Computed values

crystal	space group	case	theory	result	measured
Bi₃GaS₃Te₃	No. 6	-1.2% (001) biaxial strain	r2SCAN+rVV10	median energy of the optical transitions 3.106 eV; energy relative to the unstrained cell 1.760 meV/atom; mean in-plane stress, positive in tension -0.761 GPa	-
ordered In₀.₂Al₀.₈As₀.₈Sb₀.₂	No. 119	-	LAK	median energy of the optical transitions 4.587 eV	-
CClN	No. 107	at p = 2 GPa	rev-vdW-DF2	median energy of the optical transitions 8.211 eV	-
Ta3SBr7	Cm	+3% uniaxial strain along [010], other dimensions held	r2SCAN+D3(BJ)	median energy of the optical transitions 5.321 eV; energy relative to the unstrained cell 7.152 meV/atom; uniaxial stress, positive in tension 3.016 GPa	-
LiCu₃ZrTe₄	No. 215	+2.4% [001]/[110] shear strain	r2SCAN-L	median energy of the optical transitions 3.961 eV	-
B₄BiAsSb₂	No. 38	-0.8% (001) biaxial strain	r2SCAN	median energy of the optical transitions 4.857 eV; energy relative to the unstrained cell 1.650 meV/atom; mean in-plane stress, positive in tension -1.827 GPa	-
4H-SnS₂	-	+1% [11-20] uniaxial strain	rev-vdW-DF2	median energy of the optical transitions 4.787 eV; energy relative to the unstrained cell 0.724 meV/atom; uniaxial stress, positive in tension 1.054 GPa	-
2H-WTe₂	-	-0.75% [11-20] uniaxial strain	HSE06	median energy of the optical transitions 4.149 eV	-
orthorhombic SnSe	No. 62	-	LDA	median energy of the optical transitions 2.596 eV; hole mass (harmonic mean over directions) 0.218 m_e	hole mass = 0.15 m_e (orthorhombic, distorted NaCl)
Li₇TaO₆	No. 146	+1.5% [0001]/[11-20] shear strain	PBEsol	median energy of the optical transitions 8.466 eV; energy relative to the unstrained cell 0.477 meV/atom; shear stress 1.165 GPa	-
Kr	Fm-3m	at 8 GPa	rVV10	median energy of the optical transitions 12.11 eV	-
ordered Mg₀.₂₅Hg₀.₇₅Se₀.₅Te₀.₅	No. 35	-	r2SCAN	median energy of the optical transitions 3.062 eV	-
Cs₂LiAlH₆	No. 225	-	HSE06+BSE	median energy of the optical transitions 5.415 eV	-
pseudobrookite-type Ga₂TiO₅	-	-	PBEsol	median energy of the optical transitions 6.907 eV; hole mass (harmonic mean over directions) 1.300 m_e	-
SrVSbO6	P-1	P-1 order with 67% unlike pairs	HSE06	median energy of the optical transitions 8.048 eV	-
CuSiPS	No. 160	in the CuSiAsS lattice	r2SCAN	median energy of the optical transitions 4.411 eV	-